Calculated properties

Calculations on a Sb_Bi center in BiPt₂Te₃ (P-3m1, #164) (1 in 6) with r2SCAN+D3(BJ)+SOC (remark: doubtful: it includes the strain energy of another functional's geometry) yield a substitution energy of -0.06 eV.

With DFT-HSE06, we obtain for a Mg_Fe center in D019 GaFe₃ (1 in 18) (remark: doubtful: it includes the strain energy of another functional's geometry) a substitution energy of 0.42 eV.

With DFT-PBEsol, we obtain for an As_Ge center (next to 2 Ge and 2 Sn) in ordered Sn₀.₅Ge₀.₅ (P-4m2, #115) (1 in 16) (remark: doubtful) a substitution energy of 0.12 eV.

Calculations on a Se_S center (site 2 of 4) in wurtzite-kesterite ZnAg₂SiS₄ (1 in 16) with DFT-r2SCAN yield a substitution energy of 0.35 eV.

With r2SCAN+rVV10, we obtain for an Ag_Ti center in 1T-TiS₂ (1 in 9) a substitution energy of 6.37 eV.

With DFT-PBEsol, we obtain for a P_S center (next to 4 Cd) in HgCdSSe (P3m1, #156) (1 in 9) a substitution energy of 2.22 eV.

With HSE06+D3(BJ), we obtain for a La_Hf center (site 1 of 2) in SnHf₃S₈ (P2/m, #10) (1 in 6) (remark: doubtful: it includes the strain energy of another functional's geometry) a substitution energy of 1.36 eV.

With DFT-HSE06, we obtain for a Sn_In center (site 4 of 4) in AlIn₄AsSb₄ (P1, #1) (1 in 12) (remark: doubtful: it includes the strain energy of another functional's geometry) a substitution energy of 0.95 eV.

With MACE-MPA-0 (machine-learned potential), we obtain for a Sb_Sn center (site 1 of 2) in Sn₂Ge₉Si (P3m1, #156) (1 in 8) a substitution energy of 0.27 eV.

With DFT-r2SCAN, we obtain for a Pb_Y center (8-fold site) in Mn5Si3-type Y₅Si₃ (1 in 30) a substitution energy of 1.80 eV.

With vdW-DF3-opt2, we obtain for Br substituting for S (site 1 of 2) in Ag2Ga2S3Te (C2) (1 in 12) (remark: doubtful: it includes the strain energy of another functional's geometry) a substitution energy of 0.98 eV.

Calculations on a Pb_Al center in Al₂Ag₃La (P6/mmm, #191) (1 in 12) with DFT-r2SCAN yield a substitution energy of 0.90 eV.

Calculations on a Mg_Ta center (site 3 of 3) in 4H(a)-TaSe₂ (1 in 16) with rev-vdW-DF2 (remark: doubtful: it includes the strain energy of another functional's geometry) yield a substitution energy of 1.77 eV.

Calculations on a Sc_Zr center (15-fold site) in AlZr₃N (Cmcm, #63) (1 in 18) with vdW-DF-cx (remark: doubtful: it includes the strain energy of another functional's geometry) yield a substitution energy of 0.12 eV.

With PET-OMat-S (machine-learned potential), we obtain for a Co_Ir center in Ga₂IrCr (Fm-3m, #225) (1 in 8) a substitution energy of 0.59 eV.

With DFT-PBEsol, we obtain for an As_Te center (site 5 of 6) in Zn₅MgTe₆ (P3m1, #156) (1 in 18) a substitution energy of 1.24 eV.